Task: estimate the PBEsol on HSE06 geometries result for Ga on Al's site next to Y on Al's site in α-Al2O3 in R-3c (charge +1, spin 1/2, about C1 symmetry, nucleus: Al with 6 O at 1.83 to 1.95 Å, 1.93 Å from the atom with the most spin).
Answer: quadrupole coupling eQVzz/h of ²⁷Al 2.50 MHz and net spin on the atom (in its Voronoi cell) -0.002 electrons

Task: estimate the PBEsol on HSE06 geometries result for a Zr_Al-Mg_Al pair in aluminum nitride AlN (charge +1, spin 1/2, about Cs symmetry, nucleus: Al with 4 N at 1.89 to 1.90 Å, 2.85 Å from the atom with the most spin).
Answer: quadrupole coupling eQVzz/h of ²⁷Al 1.53 MHz and net spin on the atom (in its Voronoi cell) -0.003 electrons